Calculated properties

Task: estimate the DFT (PBEsol) result for interstitial O at the asymmetric 61.9° grain boundary (1 -5 5)/(-7 -1 1) (Σ17) in fluorite CoSi2 (site ranked 11 of 77 from the most stable by a learned potential, 0.99 solute atoms per nm²) (remark: not checked against measurements; may depend on the cell's size).
Answer: E(segregated) − E(most stable site in bulk CoSi2) -0.48 eV